[DFT-r2SCAN] V_O–H complex near the a-HfO2/a-InGaZn4O7 interface, 1.8 Å into the amorphous HfO2 from interface 1 (remark: one site in one model; the defect moves or rebonds away from this site; a lower structure may be missing; the passivant doesn't stay bonded at the defect; not checked against measurements): binding energy (positive if bound) relative to interstitial H 4.7 Å into the amorphous HfO2, Fermi level at the VBM of amorphous InGaZn4O7 = -0.76 eV, binding energy (positive if bound) relative to interstitial H 4.7 Å into the amorphous HfO2, Fermi level at mid-gap of amorphous InGaZn4O7 = -0.76 eV, E_b (positive if bound) vs. interstitial H 4.7 Å into amorphous HfO2, E_F at the conduction band minimum of amorphous InGaZn4O7 = -0.76 eV